Calculated properties

(0001)-oriented wurtzite AlN between shorted (111)-oriented platinum electrodes, 6 cation planes thick, fcc Pt strained to fit the film, abrupt single-domain model | r2SCAN+rVV10 (remark: not checked against measurements; the film is so thin that its interfaces distort its middle; an electrode reconstructed) | out-of-plane zero-field polarization of the structure at the film center, relative to the layered hexagonal phase 135.2 μC/cm2 | mid-film electric displacement 135.2 μC/cm2 | mid-film strain along the film normal, referenced to bulk with identical in-plane lattice constants 0.0 %
anatase TiO2, interstitial silicon | HSE06 | nearest-neighbour distance d_NN of Si (neighbour: O), charge +4 1.67 angstrom
Ge (space group Fd-3m, cubic), in shear on (110) along [001], other stresses relaxed | r²SCAN | shear force per unit deformed area at 1.4% shear strain 0.93 GPa | shear force per unit deformed area at 3.5% shear strain 2.32 GPa | shear force per unit deformed area at 7% shear strain 4.56 GPa | shear force per unit deformed area at 10.5% shear strain 6.64 GPa | shear force per unit deformed area at 14% shear strain 8.52 GPa | shear force per unit deformed area at 17.5% shear strain 10.3 GPa
Au (space group Fm-3m, cubic), isolated [111] nanowire with a diameter of 1.47 nm, made, 69 atoms per repeat, 300 K, current along the wire | PBEsol on rescaled r2SCAN geometries (remark: not checked against measurements; the k-mesh may miscount a channel) | ballistic conductance 13.1 G₀ | Sharvin conductance per unit area 0.612 ×10¹⁵ S/m² | (G_bal/A)/(G_bal/A)_bulk 0.715 | conductivity relative to bulk at the same constant relaxation time 0.421
fluorinated β-Ga2O3(010) with 11.6 F/nm², reaction Ga* + 3 F* + 2 Si(CH3)3(OCH3)(g) → Ga vacancy + GaF(OCH3)2(g) + 2 SiF(CH3)3(g) at a top Ga atom (originally bonded to 3 F and 2 O), 1.37 nm² cell | rev-vdW-DF2//r2SCAN+rVV10 (remark: r2SCAN+rVV10 missed its lab check on which materials etch; the surface is metastable, as it has a lower form) | overall ΔE per removed atom 3.39 eV
(0001) surface of cobalt carrying 4.8 I per nm² on the terrace, etch step *CoI + *I → CoI2(g) (the Co is an adatom, and takes I from the terrace), 0.84 nm² cell | RPBE//r2SCAN+rVV10 (remark: not checked against measurements; another form of the site takes a further ligand with no barrier; other bonds change too) | activation energy from the initial state 0.06 eV | energy barrier of the back reaction from the adsorbed products 0.01 eV
HfF4 (100) surface, reaction Hf(C2H5)* + 3 F* → Hf vacancy + HfF3(C2H5)(g) at a top Hf atom (originally bonded to 6 F), 1.52 nm² cell | ωB97M-V//r2SCAN+rVV10 (remark: not checked against measurements) | desorption energy (E_des) of the etch product 3.85 eV
solid Ni(C12H28NP2STe)2 (C12H28NP2STe has SMILES CC(C)P(=S)(N=P([Te-])(C(C)C)C(C)C)C(C)C), molecular crystal, space group P-1, 1 formula unit per primitive cell | r2SCAN+rVV10//rev-vdW-DF2 (remark: the same calculation in rev-vdW-DF2 missed its lab check on differences between like compounds; melting and decomposition are ignored) | common logarithm of the equilibrium vapor pressure in Pa at 25 °C -18.5 | common logarithm of the equilibrium vapor pressure in Pa at 300 °C 0.5 | common logarithm of the equilibrium vapor pressure in Pa at 350 °C 2.1 | common logarithm of the equilibrium vapor pressure in Pa at 400 °C 3.5 | T_sub(P_vap = 1 Torr) 625 K